Simulation summary

YNbO4 in P2/c
functional: HSE06
lowest optical phonon at the zone centre (negative if imaginary): 137.2 cm⁻¹

LiMn2GaO4 in I-42m
functional: LDA+U
remark: not the ground state
net magnetic moment: 1.25 μB/atom